First-principles data

* a free-standing (110) film of 8 cation layers cut from polar orthorhombic (Pca21) HfO2, polar axis c, with 3 × (O replaced by NH) on each face per 36 Å² cell: r2SCAN+rVV10 (remark: not checked against measurements; sensitive to the arrangement of H) Δ(E_vac − E_VBM) relative to the bare film (bulk VBM, mean of the two faces) -0.03 eV
* freestanding (110)-oriented tetragonal Hf₀.₅Zr₀.₅O₂ (P42/nmc) thin film with a thickness of 6 cation layers, indices based on a 3.6 × 3.6 × 5.2 Å unit cell, layered Hf/Zr ordering, 3 adsorbed H₂O per face, 26 Å² surface cell: HSE06 on r2SCAN+rVV10 geometries (remark: not checked against measurements; the bare film is only metastable; some molecules are loosely bound and turn easily; sensitive to the arrangement of H) Δ(E_vac − E_VBM) relative to the bare film (bulk VBM, mean of the two faces) -1.97 eV
* isolated (101̄1)-oriented La₂O₃ film with 6 cation layers, taken from the hexagonal P-3m1 structure, indexing cell 3.9 × 3.9 × 6.1 Å, surface cell 2×1, HF coverage per face: 3 per 55 Å²: one-shot HSE06 on r2SCAN+rVV10 orbitals and geometries (remark: not checked against measurements; sensitive to the arrangement of H) Δ(E_vac − E_VBM) relative to the bare film (bulk VBM, mean of the two faces) 3.90 eV
* free-standing ZrO₂ slab (parent phase: antipolar orthorhombic Pbca, orientation: (010), cation layers: 6), indexed in a 10.1 × 5.3 × 5.1 Å basis, double-sided H₂O adsorption, 5 per side per 51 Å² cell: r2SCAN+rVV10 (remark: not checked against measurements; the bare film is only metastable; some molecules are loosely bound and turn easily; sensitive to the arrangement of H) Δ(E_vac − E_VBM) relative to the bare film (bulk VBM, mean of the two faces) -2.30 eV